Computed values

compound & symmetry & case & method & result \\
\hline
monoclinic Ti6Zr3CN2 & C2/m & (001) biaxial strain, ε = +2.4% & PET-MAD-S 1.6 (machine-learned potential) & lowest optical phonon at the zone centre (negative if imaginary) 126.4 cm⁻¹ \\
monoclinic AlIn3N4 & Pm & - & HSE06 & calculated band gap 1.44 eV \\